DFT results

compound, system, functional, remark, result
Ga2O3 (amorphous), "Ga atom (bonded to 5 O at 1.85 to 2.00 Å), undefected host, quenched structure no. 5", LAK on r2SCAN geometries, such values missed their lab check; a learned potential made the glass, quadrupole coupling C_Q of ⁷¹Ga -27.1 MHz
amorphous indium gallium zinc oxide with an atomic ratio of In:Ga:Zn = 2:3:1, "Ga atom (bonded to 4 O; 3.56 Å from the defect) at interstitial H (charge +1; as a hydroxyl; nearest metals Ga at 2.6 Å, In at 2.7 Å, In at 2.7 Å, Zn at 3.2 Å and Ga at 3.2 Å)", HSE06 on r2SCAN geometries, such values missed their lab check; a learned potential made the glass; includes a lasting rearrangement of the glass, quadrupole coupling C_Q of ⁷¹Ga 24.4 MHz
amorphous In-Ga-Zn oxide (In:Ga:Zn = 1:4:1), "Ga atom (bonded to 4 O; 3.17 Å from the defect) at interstitial H (charge +1; as a hydroxyl; nearest metals Ga at 2.3 Å, Ga at 2.6 Å, In at 2.7 Å, Zn at 3.0 Å and Ga at 3.2 Å)", LAK on r2SCAN geometries, such values missed their lab check; a learned potential made the glass, quadrupole coupling C_Q of ⁷¹Ga -17.3 MHz
amorphous gallium-zinc oxide (1:1 Ga:Zn), "Ga atom (bonded to 5 O; 3.37 Å from the defect) at an O vacancy (charge 0; the missing O was bonded to 1 Ga and 3 Zn; nearest metals Zn at 1.6 Å, Ga at 1.6 Å, Zn at 1.8 Å, Ga at 3.0 Å and Zn at 3.0 Å)", HSE06 on r2SCAN geometries, such values missed their lab check; a learned potential made the glass, quadrupole coupling C_Q of ⁷¹Ga 11.3 MHz
amorphous indium gallium zinc oxide with an atomic ratio of In:Ga:Zn = 2:1:1, "Ga atom (bonded to 4 O; 3.32 Å from the defect) at an O vacancy with one H 3.7 Å away (charge -1; as H on metal; the missing O was bonded to 1 In, 1 Ga and 1 Zn; the metals nearest to the vacant site are In at 2.2 Å, In at 2.6 Å, Ga at 3.3 Å, Zn at 3.6 Å and Ga at 3.8 Å)", HSE06 on r2SCAN geometries, "such values missed their lab check; a learned potential made the glass; it may ionize in a larger cell; metals trap two of the electrons, and in HSE06 such forms are almost never as stable as charge +1; includes a lasting rearrangement of the glass", quadrupole coupling C_Q of ⁷¹Ga -20.5 MHz
amorphous gallium-zinc oxide (2:1 Ga:Zn), "Ga atom (bonded to 4 O at 1.80 to 1.87 Å), undefected host, quenched structure no. 3", LAK on r2SCAN geometries, such values missed their lab check; a learned potential made the glass, quadrupole coupling C_Q of ⁷¹Ga 17.2 MHz
amorphous indium gallium zinc oxide with an atomic ratio of In:Ga:Zn = 3:2:1, "Ga atom (with a share of the trapped electrons; neighbours O at 1.89, 1.90 and 1.90 Å; nearest metal Zn at 2.65 Å; 2.68 Å from the defect) at interstitial H (charge -1; as a hydroxyl; nearest metals In at 2.6 Å, In at 2.6 Å, Ga at 2.7 Å, In at 2.7 Å and Ga at 3.0 Å)", HSE06 on r2SCAN geometries, "such values missed their lab check; a learned potential made the glass; it may ionize in a larger cell; metals trap two of the electrons, and in HSE06 such forms are almost never as stable as charge +1", quadrupole coupling C_Q of ⁷¹Ga -9.5 MHz; field-gradient asymmetry η 0.19
amorphous indium gallium zinc oxide with an atomic ratio of In:Ga:Zn = 3:1:1, "Ga atom (bonded to 4 O; 3.60 Å from the defect) at an O vacancy with one H 2.7 Å away (charge -1; as H on metal; the missing O was bonded to 2 In and 1 Ga; the metals nearest to the vacant site are In at 1.5 Å, Ga at 1.7 Å, In at 2.9 Å, Zn at 3.2 Å and In at 3.3 Å)", r2SCAN meta-GGA, "such values missed their lab check; a learned potential made the glass; metals trap two of the electrons, and in HSE06 such forms are almost never as stable as charge +1; includes a lasting rearrangement of the glass", quadrupole coupling C_Q of ⁷¹Ga -16.0 MHz; field-gradient asymmetry η 0.38
amorphous indium-gallium oxide (1:2 In:Ga), "Ga atom (bonded to 4 O; 3.83 Å from the defect) at an O vacancy holding one H (charge -1; as H on metal; the missing O was bonded to 1 In and 2 Ga; nearest metals Ga at 1.5 Å, In at 1.6 Å, Ga at 2.3 Å, Ga at 3.3 Å and In at 3.4 Å)", r2SCAN meta-GGA, "such values missed their lab check; a learned potential made the glass; metals trap two of the electrons, and in HSE06 such forms are almost never as stable as charge +1", quadrupole coupling C_Q of ⁷¹Ga 10.4 MHz; field-gradient asymmetry η 0.29
amorphous indium gallium zinc oxide with an atomic ratio of In:Ga:Zn = 2:1:2, "Ga atom (bonded to 4 O at 1.82 to 1.86 Å) (the lower in coupling of 2 such), undefected host, quenched structure no. 5", r2SCAN with semicore states, such values missed their lab check; a learned potential made the glass, quadrupole coupling C_Q of ⁷¹Ga -6.3 MHz
amorphous gallium-zinc oxide (5:1 Ga:Zn), "Ga atom (bonded to 5 O at 1.86 to 2.00 Å), undefected host, quenched structure no. 4", r2SCAN with semicore states, such values missed their lab check; a learned potential made the glass, quadrupole coupling C_Q of ⁷¹Ga -15.7 MHz
amorphous In-Ga-Zn oxide (In:Ga:Zn = 10:1:1), "Ga atom (bonded to 4 O; 3.83 Å from the defect) at an O vacancy with one H 2.3 Å away (charge -1; as H on metal; the missing O was bonded to 3 In; the metals nearest to the vacant site are In at 1.5 Å, In at 1.9 Å, In at 2.3 Å, In at 3.1 Å and In at 3.5 Å)", LAK on r2SCAN geometries, "such values missed their lab check; a learned potential made the glass; it may ionize in a larger cell; metals trap two of the electrons, and in HSE06 such forms are almost never as stable as charge +1; the sign means little, as η is near 1", quadrupole coupling C_Q of ⁷¹Ga 14.1 MHz
amorphous indium-gallium oxide (2:1 In:Ga), "Ga atom (bonded to 5 O at 1.87 to 2.10 Å), undefected host, quenched structure no. 4", LAK on r2SCAN geometries, such values missed their lab check; a learned potential made the glass, quadrupole coupling C_Q of ⁷¹Ga 11.6 MHz
amorphous indium gallium zinc oxide with an atomic ratio of In:Ga:Zn = 4:1:1, "Ga atom (bonded to 5 O; 3.86 Å from the defect) at interstitial H (charge -1; as a hydroxyl; nearest metals In at 2.6 Å, In at 2.6 Å, In at 2.7 Å, Ga at 3.1 Å and In at 3.1 Å)", HSE06 on r2SCAN geometries, "such values missed their lab check; a learned potential made the glass; metals trap two of the electrons, and in HSE06 such forms are almost never as stable as charge +1; includes a lasting rearrangement of the glass", quadrupole coupling C_Q of ⁷¹Ga 17.3 MHz
amorphous indium-gallium oxide (1:1 In:Ga), "Ga atom (bonded to 5 O at 1.82 to 2.17 Å), undefected host, quenched structure no. 5", r2SCAN with semicore states, such values missed their lab check; a learned potential made the glass, quadrupole coupling C_Q of ⁷¹Ga -33.7 MHz
amorphous indium-gallium oxide (1:5 In:Ga), "Ga atom (bonded to 4 O at 1.82 to 1.88 Å), undefected host, quenched structure no. 6", r2SCAN with semicore states, "such values missed their lab check; a learned potential made the glass; the sign means little, as η is near 1", quadrupole coupling C_Q of ⁷¹Ga 14.1 MHz